Simulation summary

trigonal CaGe₂ (112̄0) in P3̄m1, t_film = 14.2 Å / rev-vdW-DF2 (remark: doubtful: it includes the strain energy of another functional's geometry) / γ_surf 0.84 J m-2